Calculated properties

| Compound | Space group | Method | Result |
|---|---|---|---|
| Nb6CoGa | Pm-3 | r²SCAN | total magnetic moment per atom 0.00 μB per atom |
| half-Heusler HfPtGe | - | r²SCAN | elastic stiffness constant C11 228 GPa; elastic stiffness constant C12 132 GPa; elastic stiffness constant C44 85.6 GPa |
| Pd4Ag3Bi2 | P-3m1, no. 164 | r²SCAN | lightness in the CIE L*a*b* color space 77; CIE 1976 a* coordinate 0.00; CIELAB b* 4; CIELAB chroma 4 |
| Ce3Ga | Pm-3m | r²SCAN | volume 26.0 A^3/atom |
| Na3Y2InO6 | C2/m | r²SCAN | ΔE_f -2.63 eV/atom |
| La3Au2Ge4 | C2/m | r²SCAN | bare conduction-electron plasma energy E_p 2.70 eV; lowest bare plasma energy over all polarisations 1.93 eV; lowest plasmon energy 12.87 eV; absorptance averaged over the solar spectrum in the opaque limit 50 %; VLT (10 nm film) 29 %; hyperbolic bandwidth 0.00 eV |
| BaCaAu4 | P6/mmm | r²SCAN | electronic density of states N(E_F) with SO coupling 0.29 per eV per atom |
| Cs3Bi2 | C2/c, no. 15 | r2SCAN+rVV10 | modulus of rigidity (G) 4.9 GPa; E 12.9 GPa; negative ratio of transverse to axial strain 0.33; density 5.36 g/cm³; bulk modulus (K) 12.3 GPa; universal anisotropy index (5G_V/G_R + K_V/K_R − 6) 1.4 |